Computed values

Calculations on cubic HfInPt₂ (Fm-3m) with r2SCAN yield a formation energy from the elements of -0.9 eV atom⁻¹. Calculations on tetragonal LiSe₂Tl (I-4m2) with r2SCAN+rVV10 yield a formation energy from the elements of -0.6 eV atom⁻¹. With HSE06, we obtain for tetragonal HgN₂Te₂Th₂ (P4₂/nmc) a formation energy from the elements of -1.4 eV atom⁻¹. Calculations on tetragonal HLiO (P4/nmm) with r2SCAN yield a formation energy from the elements of -1.6 eV atom⁻¹. Measurements on HLiO (P4/nmm) find a formation enthalpy of -487.2 kJ/mol (tetragonal, 298 K).